## HfSe6TaTi in P3m1, neutral interstitial Ta, 36-atom host supercell, chemical potentials taken from the elemental phases
rev-vdW-DF2 results
remark: doubtful: it includes the strain energy of another functional's geometry
formation energy: -0.46 eV

## Mg7In2Ga2 in C2/m
PBEsol results
min. internuclear distance: 2.738 angstrom

## Al8Ir4V3 in Pm-3m, neutral interstitial Al, 30-atom host supercell, chemical potentials taken from the elemental phases
PET-OMat-S (machine-learned potential) results
formation energy: 0.62 eV

## LaScZn2 (110) surface in P4/mmm, d_slab = 7.3 Å
r2SCAN results
work function Φ: 3.35 eV

## AlGeV6 in Pm-3, neutral vanadium on the Ge site, 32-atom host supercell, chemical potentials taken from the elemental phases
r2SCAN results
formation energy: 1.30 eV

## HfPdPtSc in F-43m, neutral Hf monovacancy, 32-atom host supercell, chemical potentials taken from the elemental phases
r2SCAN results
remark: doubtful
formation energy: 0.62 eV

## Cd3Mg2S3Se2 in Cm, substitutional N impurity at the S site (next to 1 Cd and 3 Mg), 1/9 substitution
HSE06 results
theoretical HOMO-LUMO gap: 0.000 eV

## Y6RhIn2 in P-62m
r²SCAN+rVV10 results
density of states N(E) averaged over approximately EF ± 0.4 eV: 1.235 states/eV per atom

## K5P2Rb (11-20) surface in P3m1, d_slab = 8.5 Å
HISS results
conduction band minimum below the vacuum level: 1.90 eV

## HfSi2 (hafnium disilicide) in C2/c, substitutional Ag impurity at the Hf site, 1/10 substitution
HSE06 results
substitution energy E_sub: 4.20 eV

## C3Ta2W (001) surface in I4/mmm, d_slab = 19.8 Å
LDA results
work function Φ: 4.26 eV

## Cu4Ge3SnY2 in C222
PBEsol results
density of states N(E) averaged over approximately EF ± 0.4 eV: 0.328 states/eV per atom